Ru₂WMg(100) surface (No. 225), top layer half a plane of Ru, then MgW | r²SCAN | outward displacement of the outermost Ru atoms relative to the slab centre: -0.23 angstrom